DFT results

ZrTiPd2Si2 [I-4] / DFT-PBEsol / formation energy from the elements -0.29 eV/atom
Mn3Al5 [Cmmm, no. 65], ε_biax = -1.5% in the (001) plane / DFT (r2SCAN) / magnetic moment 0.00 Bohr magnetons per atom
SrPbF6 [R-3] / PET-MAD-S 1.6 (machine-learned potential) / formation energy from the elements -2.93 eV/atom
YC [P-6m2] / DFT-PBEsol / D(E) averaged from about 0.2 eV below to about 0.2 eV above E_F 1.028 states/eV per atom / average v_F 3.655 10⁵ m/s / relative energy E_rel (reference: Cmcm structure) 470.6 meV atom⁻¹
hexagonal GST [P-3m1, no. 164], strained +4.5% in shear between [1-100] and [0001] / LDA+SOC (remark: doubtful: the k-mesh, or the interpolation on it, may be too coarse) / D(E) averaged from about 0.2 eV below to about 0.2 eV above E_F 0.128 states/eV per atom
Sc3Sb2Te [P63/mmc, no. 194], +2% strain along the [1-100] axis, no transverse cell relaxation / DFT-PBEsol / D(E) averaged from about 0.4 eV below to about 0.4 eV above E_F 0.415 states/eV per atom / ΔE vs. the undeformed cell 3.147 meV atom⁻¹ / uniaxial tensile stress (negative in compression) 2.121 GPa
KIrTe2 [R-3m, no. 166] / evGW@r2SCAN / theoretical smallest valence-to-conduction band gap at the same k-point 1.824 eV
Ru2B3 [P63/mmc, no. 194], strained +3.38% in shear between [11-20] and [0001] / DFT (LDA) / theoretical band gap E_g 0.00 eV